DFT results

a-SiO₂ with a surface OH coverage of 4.1 per nm², reaction O-H* + MoF6 → O-MoF5* + HF at a full inhibitor layer of butylphosphonic acid (bound by BuPO3H2 + OH* → PC4H10O3* + H2O; 3.4 per nm²), less one molecule per cell,, slab cell with a surface area of 1.45 nm² / rev-vdW-DF2//r²SCAN+rVV10 (remark: not checked against measurements; an unconfirmed saddle; one patch of a glass that a learned potential made; the slab has a lower form) / E_TS − E(separated reactants) 0.64 eV / E_a from the adsorbed state 1.42 eV
bare W(110), reaction Hf(NMe2)4 → Hf(NMe2)3* + NMe2* (Hf(NMe2)4 = tetrakis(dimethylamido)hafnium) at a full inhibitor layer of methanesulfonic acid (bound by MeSO3H → CH3SO3* + ½ H2; 6.1 per nm²), less one molecule per cell,, 1.48 nm² cell / optB88-vdW//r²SCAN+rVV10 (remark: not checked against measurements; a lower path may exist; from a constrained structure, not a true saddle; the inhibitors move aside, over an unknown barrier) / E_TS − E(separated reactants) 2.55 eV / ΔE‡ shift of the TS level by the inhibitor (inhibited − uninhibited, best site on each) 5.52 eV
amorphous Si3N4 with 4.3 NH2 and 4.3 NH per nm², reaction [C2H4S2]H* + HfCl4 → [C2H4S2]HfCl3* + HCl at a full inhibitor layer of 1,2-ethanedithiol (bound by ethanedithiol + NH2* → C2H5S2* + NH3; 3.4 per nm²), less one molecule per cell,, 1.16 nm² cell / optB88-vdW//r²SCAN+rVV10 (remark: not checked against measurements; a lower path may exist; its edge-sharing tetrahedra may be unusually reactive; one patch of a glass that a learned potential made; the reference layer relaxed to a lower form; the slab has a lower form) / E_TS − E(separated reactants) 0.12 eV / E_a from the adsorbed state 1.36 eV
Ru(0001) (clean surface), reaction HfCp2Cl2 → C10H9Cl2Hf* + H* (by C-H scission; HfCp2Cl2 = dichlorobis(cyclopentadienyl)hafnium) at a full inhibitor layer of butanethiol (bound by BuSH → C4H9S* + ½ H2; 5.7 per nm²), less one molecule per cell,, slab cell with a surface area of 1.57 nm² / optB88-vdW//r²SCAN+rVV10 (remark: not checked against measurements; an unconfirmed saddle) / E_TS − E(separated reactants) 0.85 eV / E_a from the adsorbed state 1.67 eV / ΔE‡ shift of the TS level by the inhibitor (inhibited − uninhibited, best site on each) 2.23 eV
amorphous Al2O3 with 7.2 OH per nm², reaction O-H* + Ru(EtCp)2 → O-Ru(EtCp)* + EtCpH (Ru(EtCp)2 = bis(ethylcyclopentadienyl)ruthenium), 1.11 nm² cell / r²SCAN+rVV10 (remark: this method missed its lab check on barriers; one patch of a glass that a learned potential made; the slab has a lower form) / E_TS − E(separated reactants) 0.87 eV